Simulation summary

4H-SiC (space group P63mc), interstitial N next to interstitial O, 4H polytype, charge +1, on the C site with 4 Si at 1.89 Å by r2SCAN meta-GGA (remark: such values missed their lab check) => initial-state C 1s core-level binding energy shift relative to the pristine crystal for an atom 1.0 Å from the defect center 3.09 eV, initial-state C 1s core-level binding energy shift relative to the pristine crystal for an atom 2.5 Å from the defect center 1.25 eV, average change in carbon 1s binding energy from its perfect-crystal value for 2 atoms 2.6 Å from the defect center (initial-state approximation) 0.33 eV, initial-state C 1s core-level binding energy shift relative to the pristine crystal for an atom 3.1 Å from the defect center 0.63 eV, initial-state C 1s core-level binding energy shift relative to the pristine crystal for an atom 3.2 Å from the defect center 0.62 eV, initial-state C 1s core-level binding energy shift relative to the pristine crystal for an atom 3.3 Å from the defect center 0.19 eV
diamond (carbon), native C interstitial, net charge -2 e by r2SCAN meta-GGA (remark: such values missed their lab check) => initial-state C 1s core-level binding energy shift relative to the pristine crystal for an atom 3.9 Å from the defect center -4.57 eV